Computed values

Formula; Space group; System; Theory; Result; experiment
NbReO4Cl4; Cm; -; r2SCAN+rVV10; net spin moment 0.00 μB/atom; -
Sr3CoO5; P63mc; -; r2SCAN+U; atomic volume 15.3 Å^3/atom; -
GdAu2Si2; I4/mmm; -; DFT-r2SCAN; "calculated density 10.88 g/cm³; signed distance to the hull of all other phases (positive above) -9 meV atom⁻¹; cohesive energy 4.64 eV per atom; Fermi-level density of states 0.23 per eV per atom"; -
Co2TeO6; P4_2/mnm, #136; -; r2SCAN+rVV10; "calculated density 6.65 g/cm³; signed distance to the hull of all other phases (positive above) -43 meV atom⁻¹; cohesive energy 4.55 eV per atom"; -
CsCrF3; P4/mmm, #123; -; DFT-HSE06; "HSE06 band gap reduction on ferromagnetic spin alignment 1.06 eV; Eg (HSE06, FM) 2.24 eV"; -
1144-type CsSrFe4As4; -; -; DFT-r2SCAN; "largest atomic magnetic moment 2.91 μ_B; μ0M 0.00 T; magnitude of the spin polarisation P at the Fermi energy 0.0 %; E(lowest non-FM order) − E(FM) -242 meV per magnetic atom"; -
MnBr2 (manganous bromide); P-1, #2; -; r2SCAN+U+rVV10; "calculated density 4.50 g/cm³; signed distance to the hull of all other phases (positive above) 23 meV atom⁻¹"; MnBr2 (P-3m1): density = 4.38 g/cm³ (given as specific gravity)
Ti3Co4Si4; Immm, #71; -; DFT-PBE; bulk modulus K 186 GPa; -
HgThSe2; Amm2, #38; -; HSEsol; calculated VBM–CBM gap 0.00 eV; -
CsKGe2I6; R3, #146; -; DFT-HSE06; calculated minimum direct band gap 1.49 eV; -
Ba3Tm4O9; R32, #155; -; DFT-PBE; "calculated density 7.67 g/cm³; signed distance to the hull of all other phases (positive above) 1 meV atom⁻¹"; -
CuB6S3; P-1, #2; ISPIN = 1; DFT-PBE; atomic volume 11.5 Å^3/atom; -
Zr2Te3I; Pm; -; r2SCAN+rVV10; "calculated density 6.12 g/cm³; signed distance to the hull of all other phases (positive above) 32 meV atom⁻¹; cohesive energy 4.53 eV per atom; Fermi-level density of states 0.46 per eV per atom"; -
AlPO4·2H2O; P2_1/c, #14; -; DFT-HSE06; calculated minimum direct band gap 7.64 eV; -
Sr2NF; Fd-3m; -; DFT-HSE06; calculated minimum direct band gap 2.45 eV; -
Sr2Os3B5; C2; -; DFT-PBE; net spin moment 0.00 μB/atom; -